Simulation summary

ordered In0.5Ga0.5As0.375Sb0.625 (space group Pmm2, no. 25), sulfur on the arsenic site (S_As) (site 3 of 3), 1 in 6 by SOGGA (remark: doubtful) => energy of substitution -0.14 eV